First-principles data

Q: What does r2SCAN+rVV10 give for Sr5In3 (Fmmm)?
A: The density of states N(E) averaged over approximately E_F ± 0.4 eV is 0.980 states/eV per atom.

Q: What does r²SCAN give for niobium incorporated on the tungsten sublattice in hexagonal Hf2W2C3Si (P6_3/mmc) (25% Nb substitution)?
A: The density of states N(E) averaged over approximately E_F ± 0.4 eV is 0.328 states/eV per atom.

Q: What does r2SCAN+D3(BJ) give for the neutral carbon interstitial in cubic Cu7Zn (Fm-3m) (supercell of 32 atoms)?
A: The density of states N(E) averaged over approximately E_F ± 0.4 eV is 0.282 states/eV per atom.

Q: What does r2SCAN+SOC give for LaAuGe (P63/mmc)?
A: The density of states N(E) averaged over approximately E_F ± 0.4 eV is 0.429 states/eV per atom.

Task: estimate the PBEsol result for a neutral vacant gallium site in tetragonal Pt6GaGe (I-42m) (supercell of 32 atoms).
Answer: density of states N(E) averaged over approximately E_F ± 0.4 eV 0.565 states/eV per atom

Q: What does LDA give for a neutral vacant hafnium site in trigonal VHfTaC3 (P3m1) (supercell of 24 atoms)?
A: The density of states N(E) averaged over approximately E_F ± 0.4 eV is 0.354 states/eV per atom.

Task: estimate the r²SCAN result for silver incorporated on the zinc sublattice (site 2 of 3) in orthorhombic Ca2Pt3PdZn4 (C222) (1 in every 12 substituted).
Answer: density of states N(E) averaged over approximately E_F ± 0.4 eV 0.268 states/eV per atom

Task: estimate the r²SCAN result for Cu substituting for Ni in L12 Ni3Fe (Pm-3m) (1 in 24).
Answer: density of states N(E) averaged over approximately E_F ± 0.4 eV 0.606 states/eV per atom, spin polarisation near the Fermi level -56.51 %, total spin moment per cell 41.31 μB and largest atomic spin magnetic moment 3.209 μB

Task: estimate the WC result for WPd6Zn (P4/mmm).
Answer: density of states N(E) averaged over approximately E_F ± 0.4 eV 0.482 states/eV per atom

Q: What does PBEsol give for antimony incorporated on the tin sublattice (site 4 of 4) in hexagonal Au2InSn3 (P-6m2) (1 in every 18 substituted)?
A: The density of states N(E) averaged over approximately E_F ± 0.4 eV is 0.438 states/eV per atom.

Task: estimate the HISS result for the neutral arsenic self-interstitial in trigonal Hf4Sb2AsP (P-3m1) (supercell of 32 atoms).
Answer: density of states N(E) averaged over approximately E_F ± 0.4 eV 0.269 states/eV per atom

Task: estimate the r²SCAN result for cubic Zr6AgGa (Pm-3).
Answer: density of states N(E) averaged over approximately E_F ± 0.4 eV 0.904 states/eV per atom

Task: estimate the r2SCAN+SOC result for a neutral vacant aluminum site in trigonal Y3IrAl3SnGe (P3) (supercell of 27 atoms).
Answer: density of states N(E) averaged over approximately E_F ± 0.4 eV 0.315 states/eV per atom

Q: What does PBEsol give for Mn3GeC (I4/mcm) (remark: doubtful)?
A: The density of states N(E) averaged over approximately E_F ± 0.4 eV is 0.652 states/eV per atom, the spin polarisation near the Fermi level is -1.06 % and the largest atomic spin magnetic moment is 1.727 μB.

Task: estimate the HLE17 result for Co substituting for Ni in Ru3NiAl4 (Pmmm) (25% Co).
Answer: density of states N(E) averaged over approximately E_F ± 0.4 eV 0.517 states/eV per atom

Task: estimate the r²SCAN result for bismuth incorporated on the germanium sublattice in monoclinic GeSi4C4Sn (Cm) (1 in every 5 substituted).
Answer: density of states N(E) averaged over approximately E_F ± 0.4 eV 0.123 states/eV per atom